Calculated properties

According to DFT-HSE06, chlorine occupying one nitrogen site in a single layer of β-ZrNCl in vacuum (remark: depends on the cell's size; the same atoms are lower as another defect; such values missed their lab check) has a (0/+) defect level above the top of the valence band of 2.39 eV, a donor ionization energy (0/+) of 0.50 eV and a (+1/0) transition level referenced to vacuum of -5.04 eV.
At the DFT-HSE06 level, a S atom occupying a F lattice site (SF) in CaF2 (space group Fm-3m, cubic) (remark: an unsure finite-size correction; the carriers may be the host's own; a charge may not be stable; the host's gap may be too narrow; not checked against measurements) shows a (3+/5+) defect level above the top of the valence band of 1.19 eV and a (3+/5+) defect level below the bottom of the conduction band of 8.26 eV.